Task: estimate the HSE result for magnesium copper silver antimonide (Mg₄CuAg₃Sb₄) (No. 9).
Answer: computed energy band gap 0.22 eV

Task: estimate the r²SCAN result for the (11-22) surface of hafnium zirconium oxide (HfZr₂O₃) (No. 189).
Answer: surface energy 1.77 J m-2

Task: estimate the r2SCAN+rVV10 result for Sn₂TeSe (No. 160).
Answer: formation energy -0.35 eV/atom

Q: What does r²SCAN give for CaTc2Ge2 (I4/mmm)?
A: The maximum local magnetic moment is 0.96 Bohr magnetons, the saturation magnetic polarisation Js is 0.00 T, the magnitude of the spin polarisation of the Fermi-level density of states is 0.00 % and the FM stabilisation energy against the most favourable competing order is -7 meV per magnetic atom.